Calculated properties

We ran LDA+U on Y2InCu3O6 (space group C2/m) and found that its calculated Eg is 2.06 eV.
When ZnCa₂C₃N₆ (space group No. 12) (at a pressure of 16 GPa) is calculated with PBEsol, the calculated Eg is 3.36 eV.
When ordered Sr₃Si₀.₅Ge₀.₅O (space group No. 44) (at a pressure of 1 GPa) is calculated with revPBE0, the calculated Eg is 1.26 eV.
We ran rSCAN on V₂WSiC₄ (space group No. 156) and found that its calculated Eg is 0.00 eV.
We ran TPSS on BaH₂CdO₂Cl₂ (space group No. 156) and found that its calculated Eg is 3.10 eV.
We ran HSE06 on Si2CGe (space group P-4m2) (at 7.5 GPa) and found that its calculated Eg is 0.00 eV.
We ran AM05 on HfZnN₂ (space group No. 122) and found that its calculated Eg is 2.12 eV.
When SnAu₂Ba₂ (space group No. 71) ((100) plane strained biaxially by +3%, remaining dimensions unchanged) is calculated with HSE06, the calculated Eg is 0.00 eV.
When AgNi₃N (space group No. 221) (under biaxial strain of +1.5% in the (001) plane) is calculated with PBEsol, the calculated Eg is 0.00 eV.
We ran DD-r²SCANH on ordered Sn₀.₅Ge₀.₅S₀.₅Te₀.₂₅Se₀.₂₅ (space group No. 6) and found that its calculated Eg is 1.24 eV.
When VMoSi (space group Ima2) is calculated with r²SCAN, the calculated Eg is 0.00 eV.
When Al₂YSc₃N₆ (space group No. 164) is calculated with HSE06, the calculated Eg is 1.15 eV.
When Zn₂Be₃SeTe₄ (space group No. 160) (uniaxial strain ∥ [11-20]: -2.25%) is calculated with SG4, the calculated Eg is 1.06 eV.
We ran PBEsol on HfScAu8Zn2 (space group P-1) (at 4.5 GPa) and found that its calculated Eg is 0.00 eV.
When RbLiHgF6 (space group P312) (on the lattice of KLiHgF6) is calculated with HSEsol, the calculated Eg is 0.00 eV.
When Rb2NaInI4 (space group P2/m) is calculated with LDA, the calculated Eg is 2.62 eV.
We ran PBEsol0 on HfSSe (space group No. 156) (at a pressure of 2 GPa) and found that its calculated Eg is 1.57 eV.
When rock-salt BaTe (space group No. 225) is calculated with HSE06, the calculated Eg is 2.35 eV.
When Sn₄AuPt (space group No. 123) is calculated with rVV10, the calculated Eg is 0.00 eV.
When Zr₃O₂S (space group No. 194) (same cell size and shape as Zr₃C₂S) is calculated with HSE06, the calculated Eg is 0.00 eV.
When InTl₃Ba₄Sb₄ (space group No. 8) is calculated with HSE06, the calculated Eg is 0.91 eV.
We ran HSE06 on Rb2CaCl2I2 (space group I4/mmm) and found that its calculated Eg is 5.19 eV.
When ordered Mg₀.₂Cd₀.₈Se₀.₄Te₀.₆ (space group No. 160) (at a pressure of 6 GPa) is calculated with vdW-DF2, the calculated Eg is 0.22 eV.
When MgCO₃ (space group No. 150) (uniaxial strain ∥ [0001]: +2%) is calculated with MS0, the calculated Eg is 5.61 eV.